DFT results

r2SCAN+rVV10 run on a-Al2O3 with a surface OH coverage of 7.2 per nm², reaction Mo(CO)6 → Mo(CO)5* + CO at a full inhibitor layer of bis(dimethylamino)dimethylsilane (bound by SiMe2(NMe2)2 + H* → SiC4H12N* + C2H7N; 1.8 per nm²), 1.11 nm² periodic slab model (remark: one patch of a glass that a learned potential made; the slab has a lower form) finished: reacting Mo-O distance at the transition state = 2.69 angstrom, reacting Mo-C distance at the transition state = 2.76 angstrom
r2SCAN+rVV10 run on methylated a-SiO2 (SiOCH model) with 2.8 Si-CH3 and 1.4 OH per nm², reaction [C2H3O2]* + MoO2Cl2 → Cl* + [C2H3O2]MoO2Cl at a full inhibitor layer of acetic acid (bound by AcOH + OH* → C2H3O2* + H2O; 0.7 per nm²), 1.45 nm² periodic slab model (remark: an unconfirmed saddle; one patch of a glass that a learned potential made; the slab may have a lower form) finished: reacting Mo-O distance at the transition state = 1.95 angstrom, reacting Cl-Si distance at the transition state = 2.20 angstrom, reacting Mo-Cl distance at the transition state = 2.92 angstrom, reacting O-Si distance at the transition state = 3.26 angstrom
r2SCAN+rVV10 run on amorphous Si3N4 surface with 4.3 NH2 nm⁻² and 4.3 NH nm⁻², reaction [C5H7O2]* + MoCl5 → Cl* + [C5H7O2]MoCl4 at a full inhibitor layer of acetylacetone (enol) (bound by Hacac + NH2* → C5H7O2* + NH3; 3.4 per nm²), less one molecule per cell,, 1.16 nm² periodic slab model (remark: one patch of a glass that a learned potential made; the slab has a lower form) finished: reacting Mo-O distance at the transition state = 2.14 angstrom, reacting Cl-Si distance at the transition state = 2.93 angstrom, reacting Mo-Cl distance at the transition state = 2.37 angstrom, reacting O-Si distance at the transition state = 2.13 angstrom